First-principles data

Within HSE06, InGa3Al4N8 (space group P3m1) (+1.5% uniaxial strain along [0001]) is found to have a mean electron effective mass of 0.35 m_e. C3H5AuIN (space group P21/m) was studied in HSE06+D3, where its mean distance from the I site to its first shell of neighbours equals 2.549 Å. Within r2SCAN+rVV10, ZrBaN2 (space group P4/nmm) (+3% uniaxial deformation along [001], cell otherwise fixed) is found to have a hole mass (harmonic mean over directions) of 0.545 m_e, an energy relative to the unstrained cell of 6.238 meV/atom and a uniaxial stress, positive in tension of 3.782 GPa. Ta2WSi3C6 (space group P3m1) was studied in r2SCAN, where its density equals 8.096 g/cm³, its mean distance to the nearest neighbour equals 1.954 Å, its lattice constant a equals 3.186 Å, its lattice constant c equals 16.38 Å and its mean distance from the Ta site to its 4 nearest neighbours equals 2.065 Å. CdHfO3 (cadmium hafnate) (space group R-3) was studied in MACE-MPA-0 (machine-learned potential), where its volume equals 13.5 Å³/atom. TiW3Se8 (space group P-6m2) was studied in GFN1-xTB (tight binding), where its volume equals 18.7 Å³/atom. Pb4CdSeTe4 (space group I4/mmm) was studied in LDA, where its mean electron effective mass equals 0.20 m_e. Within MS-PBEl, C7H5AtO2 (space group P21) is found to have a mean electron effective mass of 4.42 m_e. RuO4 (ruthenium tetroxide) (space group C2/c) (ε_biax = +1% in the (001) plane) was studied in LDA, where its calculated smallest direct gap equals 2.667 eV. BeZn4Se2Te3 (space group R3m) was studied in SCAN, where its calculated smallest direct gap equals 1.100 eV. Bi2PtCs2 (space group Cmcm) was studied in MACE-MPA-0 (machine-learned potential), where its bulk modulus equals 17 GPa. Within evGW0@r2SCAN, Rb2CdGeSe4 (space group I-4) is found to have a calculated band gap of 3.16 eV.